DFT results

Task: estimate the transition-state theory on HSE06-D3(BJ)//r2SCAN+rVV10 result for the reaction O-H* + Hf(NMe2)4 → O-Hf(NMe2)3* + HNMe2 (Hf(NMe2)4 = tetrakis(dimethylamido)hafnium) at a full inhibitor layer of (3-aminopropyl)triethoxysilane (bound by APTES + H* → SiC7H18NO2* + C2H6O; 1.4 per nm²) on amorphous SiO2 with 4.1×10¹⁴ OH/cm² (1.45 nm² supercell, gas pressure 10 Pa) (remark: not checked against measurements; from a constrained structure, not a true saddle; one patch of a glass that a learned potential made; the slab has a lower form; with estimated vibrations).
Answer: base-10 logarithm of the per-site net rate in s⁻¹ at 150 °C, assuming no competing reactions -0.9, base-10 logarithm of the per-site net rate in s⁻¹ at 250 °C, assuming no competing reactions -1.3 and base-10 logarithm of the per-site net rate in s⁻¹ at 350 °C, assuming no competing reactions -1.5